orthorhombic IrTiV2 [Ama2, No. 40], (110) face, film 7.8 angstroms in thickness by vdW-DF-C09 => work function 3.65 eV
NiCuAl [Cmcm], (001) surface, 7.6 Å film by HSE12s => work function 4.69 eV
trigonal AgMnSe2 [P-3m1, No. 164], (11-20) face, film 5.6 angstroms in thickness by DFT-PBEsol => work function 5.13 eV
tetragonal SnZr2 [I4/mmm, No. 139], (001) face, film 14.3 angstroms in thickness by DFT-PBEsol => work function 3.68 eV